Calculated properties

CaCrRh2 in P4/mmm by r2SCAN+SOC -> electronic density of states near the Fermi level (within about 0.2 eV) 0.678 states/eV per atom, maximum site-projected spin moment 2.857 Bohr magnetons, magnitude of the largest atomic orbital magnetic moment 0.031 Bohr magnetons